First-principles data

Within r2SCAN, an In atom (bonded to 6 O; to 5 O without the defect; 2.48 Å from the defect) at interstitial H (charge -1; as a hydroxyl; nearest metals Zn at 2.3 Å, In at 2.5 Å, In at 2.6 Å, In at 2.7 Å and In at 2.9 Å) in amorphous InGaZnO4 (cooled at 270 K/ps) (remark: such values missed their lab check, which had only other elements; a learned potential made the glass; metals trap two of the electrons, and in HSE06 such forms are almost never as stable as charge +1) is found to have a quadrupole coupling C_Q of ¹¹⁵In of 153 MHz and a field-gradient asymmetry η of 0.82.